* In2Ga2BAs5 (I-4m2), (100) surface, 4.0 Å film: DFT (PBEsol) surface energy σ 0.5 J m⁻²
* Sr2Pt2SbAs3 (Amm2): r2SCAN meta-GGA average nearest-neighbor distance around Sb (CN = 3) 2.721 Å
* Nb2MoWSe8 (Pmm2, orthorhombic): HSE06+D3(BJ) density of electronic states g(E) within roughly 0.4 eV on either side of the Fermi level 0.344 states/eV per atom, mixing energy relative to NbMoSe4 and NbWSe4 in the Pmma structure -0.049 meV per atom
* CrPd4 (I4/m), (001) surface, 3.9 Å film: HSE06 hybrid DFT (remark: not the ground state) E_vac − E_F 4.7 eV
* BaAuAl2Ge (I4mm), (100) surface, 6.6 Å film: SOGGA (remark: doubtful: it includes the strain energy of another functional's geometry) surface energy σ 1.0 J m⁻²
* In5Al (Cmmm, orthorhombic), (100) slab, t_film = 10.1 Å: HSEsol theoretical bandgap 0.0 eV
* IrPt2S6 (C2/m, monoclinic), neutral vacant platinum site, periodic cell with 27 atoms: DFT-LDA density of electronic states g(E) within roughly 0.4 eV on either side of the Fermi level 0.424 states/eV per atom
* Ru2Al3 (I4/mmm, tetragonal), antimony atom occupying a ruthenium lattice site, substitution level 1/10: SCAN (remark: doubtful: the average over energy may be far from the value at the Fermi level itself, and can even change the other way) density of electronic states g(E) within roughly 0.4 eV on either side of the Fermi level 0.276 states/eV per atom
* NbMo5Pt2 (P-4m2, tetragonal), neutral vacant platinum site, periodic cell with 32 atoms: HSE06 hybrid DFT density of electronic states g(E) within roughly 0.4 eV on either side of the Fermi level 0.797 states/eV per atom
* ScCu5 (F-43m, cubic), magnesium atom occupying a scandium lattice site, 25% Mg substitution: r2SCAN meta-GGA cell length a 6.807 Å, mean dopant-site bond length (CN = 16) 2.849 Å, atomic volume change ΔΩ/Ω_0 -0.325 %
* Pb4SSe2Te (P4/mmm, tetragonal), (110) slab, t_film = 6.2 Å: HISS+SOC theoretical E_g (direct) 1.308 eV
* 9R-barium ruthenate (R-3m, rhombohedral): r²SCAN+D3(BJ)-ATM density of electronic states g(E) within roughly 0.4 eV on either side of the Fermi level 0.587 states/eV per atom